Calculated properties

According to harmonic transition-state theory on rev-vdW-DF2, the reaction RuCp2* → Ru(cyclo[CCHCHCHCH])(Cp)* + H* on Ru(0001) precovered with 7.5 H per nm² (surface cell area 1.59 nm²) (remark: this method missed its lab check on clean surfaces' barriers; any barrier to entering the layer is left out; may be too fast, as any rise to the separated fragments isn't counted) has a log₁₀ of the reaction probability per gas-surface collision at 300 °C, without blocking by the layer of 0.0.